First-principles data

| Formula | Space group | System | Functional | Remark | ¹¹¹Cd isotropic hyperfine coupling constant [MHz] | Axial hyperfine parameter b of ¹¹¹Cd (defined by A∥ = a + 2b) [MHz] |
|---|---|---|---|---|---|---|
| rutile stannic oxide | - | Cd_Sn, charge -1, spin 1/2, about C2h symmetry, nucleus: Cd with 6 O at 2.15 to 2.23 Å, part of the defect, 2.15 Å from the atom with the most spin | DD-PBE0 on HSE06 geometries | the isotropic part lacks core polarization | 431 | -66.0 |
| wurtzite GaN | P63mc | As on N's site next to Cd on Ga's site, charge 0, spin 1/2, about Cs symmetry, nucleus: Cd with 3 N at 2.12 to 2.13 Å and 1 As at 2.47 Å, part of the defect, 2.47 Å from the atom with the most spin | DD-PBE0 on HSE06 geometries | the isotropic part lacks core polarization | 241 | -74.9 |
| bixbyite indium sesquioxide | Ia-3 | Cd_In, charge +1, spin 1, on the In site with 6 O at a mean 2.19 Å, about C2 symmetry, nucleus: Cd with 6 O at 2.15 to 2.36 Å, part of the defect, 2.34 Å from the atom with the most spin | DD-PBE0 on HSE06 geometries | a lower, rearranged state exists; the isotropic part lacks core polarization | 387 | 8.55 |
| germanium | - | Cd_Ge, at the measured lattice, charge -1, spin 1/2, about Cs symmetry, nucleus: Cd with 4 Ge at 2.51 to 2.58 Å, part of the defect, 2.58 Å from the atom with the most spin | DD-PBE0 on HSE06 geometries | probably depends on the cell's size; sensitive to the k-mesh; rough, as it's sensitive to the k-mesh; the isotropic part lacks core polarization | 49.5 | -38.6 |